compound, space group, case, functional, remark, result
Sc2C, "P-3m1, trigonal", "sodium substituting for scandium, 1 in 18", MS1, doubtful: it includes the strain energy of another functional's geometry, substitutional energy 2.4 eV
RhAuIn4, "P4/mmm, tetragonal", "(101) face, 7.4 Å film", BLYP, doubtful, density of electronic states g(E) within roughly 0.2 eV on either side of the Fermi level 0.522 states/eV per atom
hexagonal GaTe, "P63/mmc, hexagonal", "tin substituting for tellurium, 1 in 16", rVV10, -, substitutional energy 1.6 eV
Cs2AuBr7, I4/mmm, "(100) surface, 11.9 Å film", PBEsol, -, EA 5.2 eV
Ba4In2O, P21/m, "neutral O vacancy, 28-atom cell", r2SCAN+D3(BJ), -, density of electronic states g(E) within roughly 0.4 eV on either side of the Fermi level 0.793 states/eV per atom
Ca2LaYAg2Te6, "C2/m, monoclinic", -, r2SCAN, -, bulk modulus K 38 GPa
PdTl2Br4Cl2, "I4/mmm, tetragonal", -, mTASK, -, computed energy gap 1.4 eV
Zn2HgS3, "Cmc21, orthorhombic", -, r2SCAN+D3(BJ)-ATM+SOC, -, computed energy gap 1.6 eV
Ag2CuTiS4, "I-42m, tetragonal", "neutral silver vacancy, 40-atom cell, from the pure elements", r2SCAN+D3(BJ)-ATM, -, E_form 1.3 eV
Mg2LaSi2, I4/mmm, "neutral La-on-Mg antisite, 25-atom cell, from the pure elements", r2SCAN, -, E_form 0.9 eV
TlI3, "Pnma, orthorhombic", "(010) face, 15.5 Å film", r2SCAN, -, ionization potential 6.2 eV
CsRb2Au3Sb2, R-3m, -, PET-OMat-S (machine-learned potential), -, average volume per atom 36 A^3/atom